underdense amorphous InGaZnO4 of density 5.24 g/cm³, In atom (neighbours O at 2.01, 2.05 and 2.08 Å; nearest metal In at 3.11 Å; 1.6 Å from the defect) at an O vacancy (charge +1; the missing O was bonded to 3 In and 1 Zn; nearest metals In at 1.6 Å, In at 2.0 Å, In at 2.8 Å, Zn at 2.8 Å and Zn at 3.3 Å) by r2SCAN (remark: not checked against measurements; a learned potential made the glass; this method's Ga and In couplings were 30 to 70% too small in two measured radicals; the isotropic part lacks core polarization; this form is never the stable one in HSE06) => isotropic ¹¹⁵In hyperfine coupling 1357 MHz, principal ¹¹⁵In hyperfine value (smallest in size) 1277 MHz, principal ¹¹⁵In hyperfine value (middle in size) 1285 MHz, principal ¹¹⁵In hyperfine value (largest in size) 1509 MHz
amorphous mixed oxide of indium, gallium and zinc in the atomic proportions 3:2:1, In atom (neighbours O at 2.04, 2.05, 2.05 and 2.12 Å; nearest metal Ga at 3.28 Å; 2.5 Å from the defect) at an O vacancy (charge +1; the missing O was bonded to 3 In and 1 Ga; nearest metals In at 1.9 Å, In at 2.3 Å, In at 2.5 Å, Ga at 2.8 Å and In at 3.8 Å) by r2SCAN (remark: not checked against measurements; a learned potential made the glass; it may ionize in a larger cell; this method's Ga and In couplings were 30 to 70% too small in two measured radicals; the isotropic part lacks core polarization; this form is never the stable one in HSE06) => isotropic ¹¹⁵In hyperfine coupling 264 MHz, principal ¹¹⁵In hyperfine value (smallest in size) 258 MHz, principal ¹¹⁵In hyperfine value (middle in size) 260 MHz, principal ¹¹⁵In hyperfine value (largest in size) 276 MHz
amorphous mixed oxide of indium, gallium and zinc in the atomic proportions 2:3:1, In atom (neighbours O at 2.12, 2.20, 2.22, 2.25, 2.28 and 2.33 Å; nearest metal Zn at 3.15 Å; 4.9 Å from the defect) at an O vacancy (charge +1; the missing O was bonded to 2 In and 2 Ga; nearest metals In at 2.0 Å, In at 2.4 Å, Ga at 2.4 Å, Ga at 2.7 Å and Zn at 3.1 Å) by LAK on r²SCAN geometries (remark: not checked against measurements; a learned potential made the glass; it may ionize in a larger cell; the isotropic part lacks core polarization; this form is never the stable one in HSE06) => isotropic ¹¹⁵In hyperfine coupling 117 MHz, principal ¹¹⁵In hyperfine value (smallest in size) 116 MHz, principal ¹¹⁵In hyperfine value (middle in size) 116 MHz, principal ¹¹⁵In hyperfine value (largest in size) 120 MHz
amorphous mixed oxide of indium, gallium and zinc in the atomic proportions 1:3:2, In atom (neighbours O at 2.11, 2.18, 2.18, 2.22, 2.23 and 2.26 Å; nearest metal Ga at 3.06 Å; 4.13 Å from the defect) at interstitial H (charge 0; as H on metal; nearest metals Zn at 1.7 Å, Zn at 1.9 Å, Zn at 2.7 Å, In at 2.8 Å and Zn at 2.8 Å) by HSE06 on r²SCAN geometries (remark: a learned potential made the glass; this method's Ga and In couplings were 30 to 70% too small in two measured radicals; the isotropic part lacks core polarization; this form is never the stable one in HSE06) => isotropic ¹¹⁵In hyperfine coupling -18.8 MHz, principal ¹¹⁵In hyperfine value (smallest in size) -17.3 MHz, principal ¹¹⁵In hyperfine value (middle in size) -19.4 MHz, principal ¹¹⁵In hyperfine value (largest in size) -19.7 MHz